formula, system, functional, remark, result
"hydroxylated monoclinic HfO2(001), with 7.6 bridging OH per nm²", "band of the bend of OH bonded to two Hf (the 2nd highest in wavenumber of 4 such; one mode per cell) at the reacting site after the step O-H* + O-HfCl3* → (O)2HfCl2* + HCl (earlier: HfCl4 binds at O-H and loses Cl as HCl; one surface proton had also moved), 1.1 nm² cell", r2SCAN+rVV10, such values missed their lab check in r2SCAN+rVV10; the product may have lower forms, harmonic wavenumber 787 cm-1; harmonic wavenumber with D in place of H 589 cm-1
amorphous InGaZnO4 with 6.9 OH per nm², "band of the O-H stretch of OH bonded to Ga and In (one mode per cell) at the reacting site after the step O-H* + O-HfCl3* → (O)2HfCl2* + HCl (earlier: HfCl4 binds at O-H and loses Cl as HCl), 1.2 nm² cell", r2SCAN+rVV10, "such values missed their lab check in r2SCAN+rVV10; one small patch, and a learned potential made the glass; the product may have lower forms", harmonic wavenumber 3798 cm-1; anharmonic wavenumber (Morse estimate) 3611 cm-1; harmonic wavenumber with D in place of H 2765 cm-1
α-cristobalite SiO2(101) with 4.9 single silanols per nm², "band of the Mo-N stretch of N bonded to two C and Mo (3 modes per cell) at the reacting site after the step O-H* + Mo(NMe2)4 → O-Mo(NMe2)3* + HNMe2, 1.6 nm² cell", PBEsol, "such values missed their lab check in r2SCAN+rVV10; the product may have lower forms; less sure, as it couples to atoms that were held", harmonic wavenumber (intensity-weighted mean) 531 cm-1
diamond-cubic Ge, "Si–P complex (Si_Ge–P_Ge), at the measured lattice, charge +1, C3v symmetry, local vibrational mode: the 2nd highest of 3, 2-fold degenerate", PBEsol, -, "harmonic wavenumber (64-site cell, one k-point) 376 cm-1"